tetragonal Mg5NiIn [No. 123] by DFT (PBEsol) => density of states within about 0.2 eV of the Fermi energy 0.397 states/eV per atom
Co2Se3 [P21/m], -0.5% uniaxial strain along [001] by vdW-DF2 => density of states within about 0.2 eV of the Fermi energy 0.544 states/eV per atom
trigonal HgGe3C2 [No. 156] by DFT-LDA => density of states within about 0.2 eV of the Fermi energy 0.297 states/eV per atom
tetragonal LaZn3Al [No. 107], at 4 GPa by DFT (PBEsol) => density of states within about 0.2 eV of the Fermi energy 0.435 states/eV per atom